DFT results

According to DFT-HSE06, CsYMgS3 [Cmcm, no. 63] has a calculated band gap of 3.89 eV.
According to DFT-HSE06, BaLa7Y7HfO24 [P1] has a calculated band gap of 6.21 eV.
According to DFT-HSE06, BaZnH(BO3) [P-6, no. 174] has a calculated band gap of 5.08 eV.
According to TASK, InAsSe3 [Pnma, no. 62] has a calculated band gap of 1.21 eV.
According to DFT-HSE06, Ra3GaN3 [P63/m, no. 176] has a calculated band gap of 0.47 eV.
According to DFT-r2SCAN, ScSbO4 [P21212, no. 18] has a calculated band gap of 2.98 eV.
According to DFT-HSE06, GeSi3O8 [P3221] has a calculated band gap of 6.97 eV.
At the DFT-HSE06 level, PrRhO3 [Pnma] (remark: 4f levels left out) shows a calculated band gap of 2.21 eV.
According to r2SCAN+rVV10, AgBi4Cu3O4S4 [P-42m, no. 111] has a calculated band gap of 0.70 eV.
At the DD-RSH-CAM with spin-orbit coupling level, Zn2HfSnN4 [Pc, no. 7] shows a calculated band gap of 3.06 eV.
According to HSE06+D3, potassium superoxide (KO2) [Immm, no. 71] has a calculated band gap of 2.33 eV.
According to DFT-HSE06, Ca2Fe2N3 [C2/m, no. 12] has a calculated band gap of 1.40 eV.